Simulation summary

HSE06 hybrid DFT predicts that Sr2Ga2TaNbO10 [P-1] has a ρ of 5.670 g/cm³, an average distance from each atom to its closest neighbor of 1.950 Å, a lattice constant a of 5.779 Å, a lattice constant b of 5.783 Å, a cell length c of 7.499 Å and a mean separation ⟨d⟩ between tantalum and its 6 closest neighbors of 1.980 Å. HSE06 hybrid DFT predicts that a (110)-oriented surface of Co₂WTi₃ [P4/mmm, no. 123] (film thickness 8.6 Å) has a density of states within about 0.2 eV of the Fermi energy of 0.562 states/eV per atom.